Computed values

DD-PBE0 on HSE06 geometries predicts that a substitutional Sb impurity at the N site (Sb_N) in 2H-AlN (charge +3, spin 3/2, about C3v symmetry, nucleus: Sb with 4 Al at 2.54 to 2.55 Å, part of the defect and with the most spin) (remark: the ground state is unsure; the isotropic part lacks core polarization) has an isotropic ¹²¹Sb hyperfine coupling constant of 33.1 MHz and an axial component (A∥ − A_iso)/2 of the antimony-121 hyperfine tensor of -8.68 MHz.